Computed values

Task: estimate the LDA result for a (110)-oriented surface of MgHf2N3I in #123 (9.0 Å thick).
Answer: density of states within about 0.2 eV of the Fermi energy 0.261 states/eV per atom